DFT results

Formula  Case  Method  Result
Hf0.5Zr0.5O2 with the monoclinic P21/c structure, Co acceptors on 9.38% of the cation sublattice, O-site vacancies (4.69%) providing charge compensation  stress-free, one quasi-random Zr15Hf14Co3O61 cell  r²SCAN+rVV10  mean Born charge of cobalt 2.24 e; mean Born charge of hafnium 5.08 e; mean Born charge of zirconium 5.20 e; mean Born charge of oxygen -2.56 e
polar orthorhombic (Pca21) Hf0.5Zr0.5O2 with Co on 3.12% of the cation sites and compensating vacancies on 1.56% of the O sites  stress-free, one quasi-random Zr16Hf15CoO63 cell  r²SCAN+rVV10  mean Born charge of cobalt 2.28 e; mean Born charge of hafnium 5.23 e; mean Born charge of zirconium 5.31 e; mean Born charge of oxygen -2.63 e
polar orthorhombic (Pca21) HfO2 with Co on 6.25% of the cation sites and compensating vacancies on 3.12% of the O sites  stress-free, one quasi-random Hf30Co2O62 cell  r²SCAN+rVV10  mean Born charge of cobalt 2.28 e; mean Born charge of hafnium 5.16 e; mean Born charge of oxygen -2.57 e
ZrO2 with the monoclinic P21/c structure, Co acceptors on 3.12% of the cation sublattice, O-site vacancies (1.56%) providing charge compensation  stress-free, one quasi-random Zr31CoO63 cell  r²SCAN+rVV10  mean Born charge of cobalt 2.25 e; mean Born charge of zirconium 5.28 e; mean Born charge of oxygen -2.64 e
monoclinic (P21/c) HfO2 with Co on 9.38% of the cation sites and compensating vacancies on 4.69% of the O sites  stress-free, one quasi-random Hf29Co3O61 cell  r²SCAN+rVV10  mean Born charge of cobalt 2.22 e; mean Born charge of hafnium 5.06 e; mean Born charge of oxygen -2.51 e
ZrO2 with the monoclinic P21/c structure, Co acceptors on 9.38% of the cation sublattice, O-site vacancies (4.69%) providing charge compensation  stress-free, one quasi-random Zr29Co3O61 cell  r²SCAN+rVV10  mean Born charge of cobalt 2.24 e; mean Born charge of zirconium 5.22 e; mean Born charge of oxygen -2.59 e